{"formula": "hydrogenated amorphous silicon carbonitride (a-SiCN:H, 39 at.% H, Si₃₆N₂₂C₂₈H₅₄ cell)", "case": "reaction Si-C + HBr → Si-Br + H-C of one molecule with one Si-C bond, one representative site, d(Si–C) = 1.87 Å, attacked Si bound to 1 N + 3 C, leaving C to 2 H + 2 Si, ∠Si–C–X = 105°, 113°, 117°", "xc": "PBE0-D3(BJ) on r2SCAN+rVV10 geometries", "remark": "the same calculation in r2SCAN+rVV10 missed its lab check on reaction energies; the glass is a bond-switching model", "ΔE_rxn (vs. free molecule + empty glass, negative = favourable) [eV]": 0.16}
{"formula": "reaction Mo(acac)* → Mo* + acac* on Mo(321)", "case": "acac: acetylacetonate", "xc": "RPBE//rev-vdW-DF2", "reaction barrier measured from the adsorbed reactant [eV]": 0.06}